DFT results

According to r2SCAN+rVV10, an O atom (in CHO2; bonded to C, and to 2 Y of the surface) of reacted HCOOH (split into CHO2 (on Y) and H (on O)) on hydroxylated cubic bixbyite Y2O3(111) (3.1 bridging OH/nm²) (adsorbed at an areal density of 0.52/nm²) (remark: other products may be lower) has a bond length O-C of 1.26 Å, a shortest bond length O-Y (to the surface) of 2.60 Å, a longest bond length O-Y (to the surface) of 2.74 Å and a height above the adsorbate-free surface's top heavy atom of 0.2 Å.
According to r2SCAN+rVV10, an O atom (in C9H21O3Ti; bonded to C and Ti, and to Ti of the surface; one of 3 alike) of the adsorbed product of the step Ti(OiPr)4 → Ti(OiPr)3* + OiPr* on bare TiN(100) (coverage 0.86 per nm²) (remark: not fully relaxed in its magnetic state; the product may have lower forms) has a bond length O-C of 1.42 Å, a bond length O-Ti of 1.90 Å, a bond length O-Ti (to the surface) of 2.07 Å and a height above the adsorbate-free surface's top heavy atom of 2.1 Å.